Simulation summary

Within LDA, the neutral vacancy (V_P) (site 3 of 4) in P [No. 38] (supercell size: 24 atoms) (remark: doubtful: the moment doesn't fit the electron count, so bands are partly filled on this k-mesh) is found to have a total spin magnetic moment of the cell of 0.711 μ_B and a maximum site-projected spin moment of 0.319 μ_B.